Simulation summary

When orthorhombic dicalcium silicide [Pnma, orthorhombic] ([010] axis strained by -3%, remaining dimensions unchanged) is calculated with LDA (VWN) (remark: doubtful: the gap is so narrow that the bands may be inverted), the hole mass (harmonic mean over directions) is 0.457 m_e.
When SrAgPO$_{4}$ [Cmcm, orthorhombic] is calculated with DFT-PBEsol, the hole mass (harmonic mean over directions) is 1.462 m_e.
When Na$_{2}$H$_{2}$OTe [Pm, monoclinic] is calculated with DFT (LDA), the hole mass (harmonic mean over directions) is 0.962 m_e.
When orthorhombic tridymite (silica) [C222$_{1}$, orthorhombic] (+3% (100) biaxial strain) is calculated with DFT-PBE (remark: doubtful), the hole mass (harmonic mean over directions) is 1.880 m_e.
We ran DFT-r2SCAN on manganese titanate [R3c, rhombohedral] (-3% (0001) biaxial strain) (remark: doubtful) and found that its hole mass (harmonic mean over directions) is 4.274 m_e.
We ran PBE+rVV10L on LiYF$_{2}$I$_{2}$ [R3m, rhombohedral] and found that its hole mass (harmonic mean over directions) is 0.765 m_e.
We ran DFT-PBEsol on Be$_{3}$CoO$_{4}$ [I-42m, tetragonal] and found that its hole mass (harmonic mean over directions) is 4.953 m_e and its largest spin moment on one atom is 2.375 μB.
We ran DFT-PBEsol on Sc$_{2}$O$_{2}$Se [I4/mmm, tetragonal] and found that its hole mass (harmonic mean over directions) is 0.476 m_e.
When magnesium scandium selenide spinel is calculated with DFT-r2SCAN, the hole mass (harmonic mean over directions) is 0.451 m_e.
When HfZrGe2O8 [I-4] (-3% biaxial strain in the (001) plane, other dimensions held) is calculated with DFT-r2SCAN (remark: doubtful), the hole mass (harmonic mean over directions) is 1.393 m_e and the energy relative to the unstrained cell is 40.02 meV/atom.
When PbGe$_{3}$Se$_{4}$ [Pm, monoclinic] (-1.5% (001) biaxial strain) is calculated with r²SCAN+rVV10, the hole mass (harmonic mean over directions) is 0.421 m_e, the energy relative to the unstrained cell is 3.504 meV/atom and the mean in-plane stress, positive in tension is -1.436 GPa.
When CsCuO$_{2}$ [Cmcm, orthorhombic] (+1.5% (001) biaxial strain) is calculated with DFT-PBEsol (remark: doubtful), the hole mass (harmonic mean over directions) is 2.258 m_e.
When thortveitite-type indium germanate [C2/m, monoclinic] (ε_[001] = +2.4%, uniaxial) is calculated with DFT-r2SCAN, the hole mass (harmonic mean over directions) is 1.478 m_e, the energy relative to the unstrained cell is 3.363 meV/atom and the uniaxial stress, positive in tension is 3.536 GPa.
We ran DFT-r2SCAN on Li$_{5}$TaO$_{5}$ [C2/m, monoclinic] (remark: doubtful) and found that its hole mass (harmonic mean over directions) is 1.802 m_e.
When cubic calcium titanate is calculated with LDA (VWN) (remark: doubtful), the hole mass (harmonic mean over directions) is 1.162 m_e.
When GeSi$_{2}$N$_{4}$ [Cc, monoclinic] (-0.75% (001) biaxial strain) is calculated with DFT (LDA) (remark: doubtful), the hole mass (harmonic mean over directions) is 1.320 m_e.
When YScInN$_{3}$ [Cmcm, orthorhombic] is calculated with DFT-PBEsol, the hole mass (harmonic mean over directions) is 0.381 m_e and the energy relative to the I4mm order is -4.929 meV/atom.
We ran DFT-PBE on Pb$_{2}$SnTiO$_{6}$ [Fm-3m, cubic] (-2.25% (001) biaxial strain) and found that its hole mass (harmonic mean over directions) is 0.444 m_e.
We ran DFT-PBE on ordered GeZr$_{0.5}$Ti$_{0.5}$O$_{3}$ [P4mm, tetragonal] and found that its hole mass (harmonic mean over directions) is 0.719 m_e and its energy relative to the Pmm2 structure is -7.16 meV/atom.
When monoclinic BeHgZn2Te4 [C2] (biaxial ε_∥ = +0.8%, (001) plane) is calculated with PBE+D3(BJ), the hole mass (harmonic mean over directions) is 0.193 m_e, the energy relative to the unstrained cell is 1.141 meV/atom and the mean in-plane stress, positive in tension is 0.768 GPa.
We ran DFT-PBE on Ba4SrZr5O15 [Cmmm] (+1.5% biaxial strain in the (001) plane) (remark: doubtful) and found that its hole mass (harmonic mean over directions) is 1.357 m_e.
We ran r²SCAN+rVV10 on GeBi$_{3}$InSe$_{7}$ [P3m1, trigonal] and found that its hole mass (harmonic mean over directions) is 0.480 m_e.
When PbSi$_{4}$C$_{5}$ [R3m, rhombohedral] (-3.6% (0001) biaxial strain) is calculated with GFN1-xTB (tight binding), the hole mass (harmonic mean over directions) is 1.520 m_e, the energy relative to the unstrained cell is 46.22 meV/atom and the mean in-plane stress, positive in tension is -17.62 GPa.
We ran DFT-r2SCAN on Mg2Cd3ZnTe6 [C222] (+0.5% uniaxial strain along [100]) and found that its hole mass (harmonic mean over directions) is 0.323 m_e, its energy relative to the unstrained cell is 0.063 meV/atom and its uniaxial stress, positive in tension is 0.138 GPa.
When PbHfO3 [Pm-3m] (on the lattice of PbTiO3) is calculated with mBJ, the hole mass (harmonic mean over directions) is 0.504 m_e.
When perovskite potassium tantalate is calculated with DFT-r2SCAN (remark: doubtful), the hole mass (harmonic mean over directions) is 1.450 m_e.
When Pb2SSe [P4/nmm] (+1.5% biaxial strain in the (001) plane) is calculated with DFT-PBEsol (remark: doubtful: the gap is so narrow that the bands may be inverted), the hole mass (harmonic mean over directions) is 0.113 m_e.
We ran DFT (LDA) on ilmenite CdSnO3 [R-3] (remark: doubtful) and found that its hole mass (harmonic mean over directions) is 2.391 m_e.
We ran PBE+D3(BJ) on Mg$_{2}$PI [R3m, rhombohedral] (remark: doubtful) and found that its hole mass (harmonic mean over directions) is 0.440 m_e.
When a 2D slab of tin monosulfide (in the unit cell of SnSe) is calculated with GLLB-SC (remark: doubtful), the hole mass (harmonic mean over directions) is 0.261 m_e.
When Be$_{2}$PI [P3m1, trigonal] is calculated with DFT (LDA), the hole mass (harmonic mean over directions) is 0.502 m_e, the shear modulus (Hill average) is 27.60 GPa, the Young's modulus (Hill average) is 69.47 GPa, the elastic constant C11 is 153.1 GPa and the elastic constant C12 is 48.20 GPa.
When ordered In$_{0.5}$Sc$_{0.5}$N [P3m1, trigonal] is calculated with SCAN (remark: doubtful), the hole mass (harmonic mean over directions) is 0.566 m_e.